First-principles data

formula & symmetry & system & functional & result \\
\hline
NbIrPb & F-43m, #216 & - & HSE & isotropic Poisson ratio (VRH) 0.338; longitudinal wave speed c_L in a polycrystal 4.494 km/s; transverse wave speed c_T in a polycrystalline solid 2.225 km/s; Debye temperature from elastic constants 272.1 K; m_h* (harmonic average over directions) 0.649 m₀ \\
MoSn2S6 & P-31m, #162 & - & HSEsol & calculated band gap 0.00 eV \\
InSiTe3 & - & sheet, +3% biaxial strain in its plane & r²SCAN & VBM depth below vacuum 5.70 eV \\
K2PbAs2 & Ibam, #72 & - & r²SCAN & m_e* 1.09 m₀ \\